Calculated properties

| Compound | Case | Method | Remark | Effective coordination number of Dy | Maximum deviation of dysprosium from its ideal crystallographic position [Å] | Maximum deviation of oxygen from its ideal crystallographic position [Å] | Maximum deviation of fluorine from its ideal crystallographic position [Å] |
|---|---|---|---|---|---|---|---|
| dysprosium- and fluorine-doped TiO2 anatase (1 Dy in place of titanium and 1 F in place of oxygen in 16 formula units) | lowest arrangement found, stress-free, space group Pm | r²SCAN+rVV10 | not checked against measurements; functionals give different space groups | 5.8 | 0.02 | 0.38 | 0.62 |